Compound	Space group	Method	Magnetization M [Bohr magnetons per atom]
As2CoTi5	I4/mcm, No. 140	r2SCAN meta-GGA	0.2